DFT results

Q: What does DFT-PBEsol give for In2Ga2B4AsP7 in P1 (P1 order with 25% unlike pairs)?
A: The energy relative to the P1 order with 32% unlike pairs is 21.44 meV/atom.